Simulation summary

formula & system & functional & remark & NQCC C_Q for ¹⁷O [MHz] & EFG tensor asymmetry \\
\hline
amorphous InGaZnO4 (cooled at 270 K/ps) & O atom (bonded to 1 Ga and 3 Zn; 3.59 Å from the defect) at interstitial H (charge -1; as a hydroxyl; nearest metals Zn at 2.5 Å, Ga at 2.8 Å, In at 2.9 Å, Zn at 3.0 Å and Ga at 3.1 Å) & DFT-r2SCAN & such values missed their lab check; a learned potential made the glass; metals trap two of the electrons, and in HSE06 such forms are almost never as stable as charge +1; includes a lasting rearrangement of the glass & -2.19 & 0.74 \\